crystal	symmetry	case	theory	remark	ionization energy [eV]	experimental value
YBiO4	P2/c	(001) slab, 10.9 Å film	HSE	-	8.4	-
BeZnS2	Cm	(010) slab, 3.6 Å film	BEEF-vdW	-	6.7	-
In2Ga2Se3Te	-	neutral Se-site vacancy (V_{Se}) (site 2 of 3) in a sheet, 32-atom cell	GGA-PBEsol	doubtful	5.6	-
BaMnP2Se8	P-3	(10-10) slab, 10.5 Å film	WC	-	5.6	-
GaGeSe	R-3m	sheet, 1 layer	HSE06+D3	-	5.4	-
TaNbO5	P21/m	(010) slab, 9.6 Å film	SCAN	-	6.5	-
ZnTe	R-3m	isolated sheet, 3 layers	r2SCAN+D3(BJ)	-	5.3	ZnTe (phase not stated): ionisation energy = 5.76 eV (photothreshold)
Sr2AsI	-	(11-20) surface slab, about 9 Å thick (on the ordered crystal's own axes), with Sb for the outermost As	GGA-PBEsol	-	3.8	-